Simulation summary

formula & space group & case & functional & remark & γ_surf [J m⁻²] \\
\hline
Mg5TeSe3S & P1 & (102) surface & r²SCAN & - & 0.5 \\
monoclinic silver tin fluoride (AgSnF₅) & C2/c, No. 15 & (010) surface & r²SCAN & - & 0.2 \\
monoclinic Al₂Ir₃Li₂Ru₃Sn₃Ta₅ & C2, No. 5 & (11-2) surface & r²SCAN & may be polar & 2.2 \\
Dy3Rh4Ge13 & Pm-3n & (211) surface & r²SCAN & - & 1.0 \\
tetragonal strontium gallium niobium oxide (Sr₂GaNbO₆) & I4/m, No. 87 & (110) surface & r²SCAN & - & 1.3 \\
RaIrGa4 & Pmma & (102) surface & GGA-PBEsol & - & 0.8 \\
hexagonal rubidium zinc phosphide (RbZnP) & P6₃/mmc, No. 194 & (11-22) surface & r²SCAN & - & 0.5 \\
Ac5Si3 & P63/mcm & (0001) surface, another cut & r²SCAN & - & 0.7 \\